Simulation summary

Task: estimate the r2SCAN+rVV10 with HSE06 band edges result for Ru replacing Mo in 2H-MoSe2 (space group P63/mmc, hexagonal) (using elemental reference phases for the atomic chemical potentials) (remark: not checked against measurements).
Answer: defect formation energy E^f for a mid-gap Fermi level 2.33 eV and energetically most favorable charge state, Fermi level halfway between VBM and CBM 0.00 e

Q: What does HSE06 give for Ge replacing Sb in orthorhombic Sb2Se3 (space group Pnma, orthorhombic) (Wyckoff position 4c, 6-fold coordinated by Se, mean distance 2.95 Å, elemental reservoirs) (remark: not checked against measurements)?
A: The defect formation energy E^f for a mid-gap Fermi level is 0.28 eV, the energetically most favorable charge state, Fermi level halfway between VBM and CBM is -1 e, the defect formation energy ΔHD,q (q = +3, EF = EV) is -0.93 eV and the defect formation energy ΔHD,q (q = -1, EF = EV) is 1.01 eV.

Q: What does r2SCAN with HSE06 band edges give for Na replacing Ca in cubic CaF2 (using elemental reference phases for the atomic chemical potentials) (remark: not checked against measurements)?
A: The defect formation energy E^f for a mid-gap Fermi level is 4.23 eV and the energetically most favorable charge state, Fermi level halfway between VBM and CBM is -1 e.

Q: What does r2SCAN with HSE06 band edges give for P replacing O in ZrO2 (space group Pca21, orthorhombic) (Wyckoff position 4a, coordinated by 3 Zr and 1 O at 2.23 Å on average, most favourable growth limit, μ_P − μ_P(element) = -0.14 eV and μ_O − μ_O(element) = -4.1 eV) (remark: not checked against measurements)?
A: The defect formation energy E^f for a mid-gap Fermi level is 3.59 eV.

Q: What does rev-vdW-DF2 with HSE06 band edges give for Cr replacing Si in α-quartz SiO2 (using elemental reference phases for the atomic chemical potentials) (remark: not checked against measurements)?
A: The defect formation energy E^f for a mid-gap Fermi level is 3.70 eV and the energetically most favorable charge state, Fermi level halfway between VBM and CBM is 0.00 e.

Task: estimate the r2SCAN with HSE06 band edges result for a N interstitial in A-La2O3 (using elemental reference phases for the atomic chemical potentials) (remark: a lower state may be missing; not checked against measurements).
Answer: defect formation energy E^f for a mid-gap Fermi level 3.41 eV and energetically most favorable charge state, Fermi level halfway between VBM and CBM -1 e

Task: estimate the r2SCAN with HSE06 band edges result for a Cr interstitial in ordered Hf0.5Zr0.5O2 (space group Cmmm, orthorhombic) (using elemental reference phases for the atomic chemical potentials) (remark: a lower state may be missing; not checked against measurements).
Answer: defect formation energy E^f for a mid-gap Fermi level -0.72 eV and energetically most favorable charge state, Fermi level halfway between VBM and CBM 3 e

Q: What does r2SCAN with HSE06 band edges give for Si on Al's site in zinc-blende AlAs (space group F-43m) (with the pure elements as reservoirs) (remark: not checked against measurements)?
A: The defect formation energy E^f for a mid-gap Fermi level is 1.32 eV and the energetically most favorable charge state, Fermi level halfway between VBM and CBM is 1 e.

Q: What does HSE06 give for an Al interstitial in diamond-cubic Ge (space group Fd-3m, cubic) (using elemental reference phases for the atomic chemical potentials) (remark: an unsure finite-size correction; a lower state may be missing; not checked against measurements)?
A: The defect formation energy E^f for a mid-gap Fermi level is 3.01 eV, the energetically most favorable charge state, Fermi level halfway between VBM and CBM is 1 e and the defect formation energy ΔHD,q (q = +1, EF = EV) is 2.63 eV.

Task: estimate the r2SCAN+rVV10 with HSE06 band edges result for La replacing Ge in rhombohedral GeTe (using elemental reference phases for the atomic chemical potentials) (remark: not checked against measurements).
Answer: defect formation energy E^f for a mid-gap Fermi level -3.08 eV and energetically most favorable charge state, Fermi level halfway between VBM and CBM 1 e

Task: estimate the r2SCAN with HSE06 band edges result for vanadium replacing Ga in GaInZnO4 (space group R3m, rhombohedral) (using elemental reference phases for the atomic chemical potentials) (remark: not checked against measurements).
Answer: defect formation energy E^f for a mid-gap Fermi level -2.19 eV and energetically most favorable charge state, Fermi level halfway between VBM and CBM 2 e

Q: What does rev-vdW-DF2 with HSE06 band edges give for interstitial Cl in MgO (space group Fm-3m) (with the pure elements as reservoirs) (remark: a lower state may be missing; the guest may have taken a host atom's site; not checked against measurements)?
A: The defect formation energy E^f for a mid-gap Fermi level is 6.88 eV and the energetically most favorable charge state, Fermi level halfway between VBM and CBM is 1 e.

Q: What does r2SCAN with HSE06 band edges give for interstitial As in cubic Y2O3 (space group Ia-3) (with the pure elements as reservoirs) (remark: a lower state may be missing; not checked against measurements)?
A: The defect formation energy E^f for a mid-gap Fermi level is 4.46 eV and the energetically most favorable charge state, Fermi level halfway between VBM and CBM is 1 e.

Task: estimate the rev-vdW-DF2 with HSE06 band edges result for Si replacing Sb in InSb-I (using elemental reference phases for the atomic chemical potentials) (remark: an unsure finite-size correction; not checked against measurements).
Answer: defect formation energy E^f for a mid-gap Fermi level 0.91 eV and energetically most favorable charge state, Fermi level halfway between VBM and CBM -1 e

Task: estimate the HSE06 result for C on As's site in As2Se3 (space group C2/m) (on the 4i site with 3 Se neighbours at a mean 2.47 Å, with the pure elements as reservoirs) (remark: not checked against measurements).
Answer: defect formation energy E^f for a mid-gap Fermi level 3.03 eV, energetically most favorable charge state, Fermi level halfway between VBM and CBM 1 e, defect formation energy ΔHD,q (q = +1, EF = EV) 2.52 eV and defect formation energy ΔHD,q (q = -1, EF = EV) 3.90 eV

Q: What does rev-vdW-DF2 with HSE06 band edges give for Mg replacing Sc in ordered Sc0.125Al0.875N (space group Cm, monoclinic) (ordered alloy, elemental reference states for all atomic chemical potentials) (remark: not checked against measurements)?
A: The defect formation energy E^f for a mid-gap Fermi level is 1.77 eV and the energetically most favorable charge state, Fermi level halfway between VBM and CBM is -1 e.

Task: estimate the rev-vdW-DF2 with HSE06 band edges result for an Ar interstitial in h-BN (space group P63/mmc, hexagonal) (using elemental reference phases for the atomic chemical potentials) (remark: a lower state may be missing; not converged with the cell's size; not checked against measurements).
Answer: defect formation energy E^f for a mid-gap Fermi level 3.58 eV and energetically most favorable charge state, Fermi level halfway between VBM and CBM 0.00 e

Q: What does rev-vdW-DF2 with HSE06 band edges give for an Al interstitial in cubic TiSrO3 (space group Pm-3m, cubic) (using elemental reference phases for the atomic chemical potentials) (remark: a lower state may be missing; not checked against measurements)?
A: The defect formation energy E^f for a mid-gap Fermi level is -0.94 eV and the energetically most favorable charge state, Fermi level halfway between VBM and CBM is 3 e.

Q: What does HSE06 give for Co replacing In in wurtzite InN (using elemental reference phases for the atomic chemical potentials) (remark: an unsure finite-size correction; a hybrid suits this metal reservoir poorly; not checked against measurements)?
A: The defect formation energy E^f for a mid-gap Fermi level is 1.09 eV, the energetically most favorable charge state, Fermi level halfway between VBM and CBM is 0.00 e, the defect formation energy ΔHD,q (q = +1, EF = EV) is 1.01 eV and the defect formation energy ΔHD,q (q = 0, EF = EV) is 1.09 eV.

Task: estimate the rev-vdW-DF2 with HSE06 band edges result for N on O's site in wurtzite ZnO (space group P63mc) (with the pure elements as reservoirs) (remark: not checked against measurements).
Answer: defect formation energy E^f for a mid-gap Fermi level 4.65 eV and energetically most favorable charge state, Fermi level halfway between VBM and CBM 0.00 e

Task: estimate the r2SCAN+rVV10 with HSE06 band edges result for Mo replacing Ga in GaSb-I (using elemental reference phases for the atomic chemical potentials) (remark: an unsure finite-size correction; not checked against measurements).
Answer: defect formation energy E^f for a mid-gap Fermi level 2.93 eV and energetically most favorable charge state, Fermi level halfway between VBM and CBM 0.00 e

Task: estimate the HSE06 result for Sr replacing C in 4H-SiC (space group P63mc, hexagonal) (Wyckoff 2a site with 4 Si neighbours, mean distance 1.89 Å, chemical potentials set to the elemental phases) (remark: a lower state may be missing; not checked against measurements).
Answer: defect formation energy E^f for a mid-gap Fermi level 10.96 eV, energetically most favorable charge state, Fermi level halfway between VBM and CBM 2 e, defect formation energy ΔHD,q (q = +2, EF = EV) 7.82 eV and defect formation energy ΔHD,q (q = +1, EF = EV) 9.78 eV

Task: estimate the rev-vdW-DF2 with HSE06 band edges result for Ir replacing W in 2H-WSe2 (using elemental reference phases for the atomic chemical potentials) (remark: not checked against measurements).
Answer: defect formation energy E^f for a mid-gap Fermi level 3.20 eV and energetically most favorable charge state, Fermi level halfway between VBM and CBM 0.00 e

Q: What does rev-vdW-DF2 with HSE06 band edges give for a F interstitial in 3R-MoS2 (space group R3m, rhombohedral) (using elemental reference phases for the atomic chemical potentials) (remark: a lower state may be missing; not checked against measurements)?
A: The defect formation energy E^f for a mid-gap Fermi level is -0.74 eV and the energetically most favorable charge state, Fermi level halfway between VBM and CBM is -1 e.

Q: What does rev-vdW-DF2 with HSE06 band edges give for a Si interstitial in wurtzite CdSe (using elemental reference phases for the atomic chemical potentials) (remark: a lower state may be missing; not checked against measurements)?
A: The defect formation energy E^f for a mid-gap Fermi level is 1.74 eV and the energetically most favorable charge state, Fermi level halfway between VBM and CBM is 2 e.

Q: What does rev-vdW-DF2 with HSE06 band edges give for Ti replacing Al in wurtzite AlN (using elemental reference phases for the atomic chemical potentials) (remark: not checked against measurements)?
A: The defect formation energy E^f for a mid-gap Fermi level is 0.57 eV and the energetically most favorable charge state, Fermi level halfway between VBM and CBM is 1 e.

Q: What does HSE06 give for Ge replacing Y in orthorhombic YF3 (using elemental reference phases for the atomic chemical potentials) (remark: a hybrid suits this metal reservoir poorly; not checked against measurements)?
A: The defect formation energy E^f for a mid-gap Fermi level is 9.15 eV, the energetically most favorable charge state, Fermi level halfway between VBM and CBM is -1 e, the defect formation energy ΔHD,q (q = +1, EF = EV) is 5.24 eV, the defect formation energy ΔHD,q (q = -1, EF = EV) is 14.28 eV, the defect formation energy ΔHD,q (q = -2, EF = EV) is 22.89 eV and the defect formation energy ΔHD,q (q = -3, EF = EV) is 32.28 eV.

Q: What does HSE06 give for interstitial Ni in wurtzite GaN (space group P63mc) (with the pure elements as reservoirs) (remark: a lower state may be missing; a hybrid suits this metal reservoir poorly; not checked against measurements)?
A: The defect formation energy E^f for a mid-gap Fermi level is 3.69 eV, the energetically most favorable charge state, Fermi level halfway between VBM and CBM is 1 e, the defect formation energy ΔHD,q (q = +2, EF = EV) is 0.81 eV, the defect formation energy ΔHD,q (q = +1, EF = EV) is 2.09 eV and the defect formation energy ΔHD,q (q = 0, EF = EV) is 4.49 eV.

Task: estimate the HSE06 result for an As interstitial in B4C (space group Cm, monoclinic) (using elemental reference phases for the atomic chemical potentials) (remark: a lower state may be missing; not checked against measurements).
Answer: defect formation energy E^f for a mid-gap Fermi level 8.23 eV, energetically most favorable charge state, Fermi level halfway between VBM and CBM -1 e, defect formation energy ΔHD,q (q = -1, EF = EV) 10.13 eV and defect formation energy ΔHD,q (q = -3, EF = EV) 16.98 eV

Q: What does HSE06 give for Au replacing Si in beta-Si3N4 (space group P63/m, hexagonal) (using elemental reference phases for the atomic chemical potentials) (remark: not checked against measurements)?
A: The defect formation energy E^f for a mid-gap Fermi level is 8.96 eV, the energetically most favorable charge state, Fermi level halfway between VBM and CBM is -2 e, the defect formation energy ΔHD,q (q = +1, EF = EV) is 10.73 eV, the defect formation energy ΔHD,q (q = 0, EF = EV) is 11.11 eV, the defect formation energy ΔHD,q (q = -1, EF = EV) is 12.35 eV and the defect formation energy ΔHD,q (q = -2, EF = EV) is 14.72 eV.

Q: What does HSE06 give for Se replacing O in B-Ta2O5 (space group C2/c, monoclinic) (site 8f (2 Ta, ⟨d⟩ = 1.92 Å), chemical potentials of the pure elements) (remark: not checked against measurements)?
A: The defect formation energy E^f for a mid-gap Fermi level is 4.27 eV, the energetically most favorable charge state, Fermi level halfway between VBM and CBM is 4 e, the defect formation energy ΔHD,q (q = +4, EF = EV) is -5.25 eV, the defect formation energy ΔHD,q (q = +2, EF = EV) is 0.19 eV and the defect formation energy ΔHD,q (q = 0, EF = EV) is 5.82 eV.

Task: estimate the HSE06 result for interstitial H in ZrSiO4 (space group I41/amd) (with the pure elements as reservoirs) (remark: a lower state may be missing; not checked against measurements).
Answer: defect formation energy E^f for a mid-gap Fermi level 0.51 eV, energetically most favorable charge state, Fermi level halfway between VBM and CBM 1 e, defect formation energy ΔHD,q (q = +1, EF = EV) -2.72 eV and defect formation energy ΔHD,q (q = -1, EF = EV) 6.71 eV